tetragonal Cu2AlGaS4 (space group I-4) by MACE-MPA-0 (machine-learned potential) => energy of mixing from CuAlS2 and CuGaS2 in the I-42d structure -1.186 meV/atom